Calculated properties

conversion of the ring species cyclo[CH(O)CHCHCHCH]* to cyclo[CCH(O)CHCHCH]* with release of H* onto Ru(10$\bar{1}$5) by r²SCAN+rVV10//rev-vdW-DF2 (remark: not checked against measurements) → reaction energy (each species adsorbed separately) -0.27 eV
4H-silicon carbide [P6$_3$mc], Cl$_\text{C}$, most stable geometry for each charge state by HSE06 (remark: not checked against measurements) → relaxation volume (charge +3, Fermi level at the valence band top) 10.0 Å³, relaxation volume (charge +3, Fermi level at the conduction band bottom) 11.2 Å³, slope of the formation energy with tensile biaxial strain in the (001) plane (charge +3, Fermi level at the valence band top) -379 meV/%, slope of the formation energy with tensile strain under uniaxial stress along [100] (charge +3, Fermi level at the valence band top) -150 meV/%
otherwise H-terminated Si(001)-(2×1), reaction Si3H8(g) → Si2H5* + SiH3* (dissociative adsorption) at the two atoms of one dimer (bare Si and bare Si), in-plane supercell area 2.36 nm² by transition-state theory on HSE06-D3(BJ)//r²SCAN+rVV10 with a CCSD(T) cluster correction (remark: r2SCAN+rVV10 missed its lab check on barriers; a lower path may exist) → log10 of the rate constant of crossing the barrier in s⁻¹ (from the adsorbed state, 800 °C) 9.6, log10 of the rate constant of crossing the barrier in s⁻¹ (from the adsorbed state, 1000 °C) 10.1
Si$_{27}$C$_{18}$O$_{45}$H$_{54}$ model of organosilicate glass (SiCOH) with a methyl-to-silicon ratio of 2:3, reaction Si-CH3 + H2O → Si-OH + CH4 of one molecule with one Si-CH3 bond, at a typical Si–C linkage of 1.84 Å, target Si bonded to 3 O and 1 C, leaving C to 3 H and 1 Si, with Si–C–X angles of 110°, 111° and 111° by r²SCAN+rVV10 (remark: barely checked against measurements; the glass is a bond-switching model; probably about 0.2 eV too low, to judge by coupled cluster on molecules) → transition-state energy (relative to the free gas and the empty glass) 1.69 eV, activation barrier (from the molecule's lowest state beside the bond) 2.09 eV
gas-phase bond fission of Ni(O)H yielding NiH + O by B2GP-PLYP-D3(BJ)//ωB97X-D3(BJ) (remark: not checked against measurements; a ground state's spin is unsure; spin-contaminated) → bond dissociation energy at 0 K 3.12 eV
hafnon (hafnium silicate), Si$_\text{Hf}$, charge +2, spin 1, about C1 symmetry, nucleus: O with 1 Si at 1.72 Å and 1 Hf at 2.38 Å, with the most spin by HSE06 (remark: a lower, rearranged state exists) → net p spin on the atom (in its PAW sphere) 0.694 electrons
cyclo[CH2CH2CH2CHCH] adsorbed on Sc/Si-terminated ScSi(010) (axes c < a < b) by r²SCAN+rVV10//rev-vdW-DF2 (remark: the same calculation in rev-vdW-DF2 missed its lab check; the program warned about an electronic state) → adsorption energy (negative if bound) -0.93 eV, formation energy (against CH4(g) and H2(g)) 4.50 eV
SiO$_2$ in the amorphous state, one Kr atom by transition-state theory on r²SCAN+rVV10 (remark: not checked against measurements; a learned potential made the glass; may hold only below about 10^5 Pa; uncertain by an order of magnitude or more) → log10 of the permeability in mol/(m s Pa) (dilute gas, 25 °C, median over 5 cells) -42.1